First-principles data

Within r2SCAN, Y5C3P (No. 11) is found to have an energy of formation of -0.7 eV/atom. Within r2SCAN+U, TiNiGeO5 (No. 2) is found to have a net moment of 0.0 μB/atom. Within r2SCAN, a (2 2 1) slab of Ru3PaB (No. 221) is found to have a surface energy of 2.7 J/m2. W2N3 (ditungsten trinitride) (No. 182) was studied in r2SCAN, where its net moment equals 0.0 μB/atom.